Computed values

According to TASK, V_O + H near the interface of a-SiO2 on a-InGaZnO4 (5.6 Å from interface 2 on the amorphous SiO2 side) (remark: one site in one model; one charge is only metastable; the same calculation in HSE06 missed its lab check) has an ε(+1/0) − E_VBM, a-InGaZnO4 of 2.92 eV.